clean Mo(110) surface, surface Mo atom (bonded to 10 Mo, and to O of the adsorbate; level with the adsorbate-free surface's top heavy atom; one of 2 alike) beside intact adsorbed hexafluoroacetylacetone (enol), surface coverage 0.89 nm⁻² by r²SCAN+rVV10 -> shortest Mo–Mo bond 2.62 Å, maximum Mo–Mo bond length 3.20 Å, Mo–O bond length to the adsorbate 2.56 Å